Simulation summary

FeIrTiZn (space group F-43m) (spins parallel) was studied in HSE06 hybrid DFT, where its calculated energy band gap equals 0.00 eV.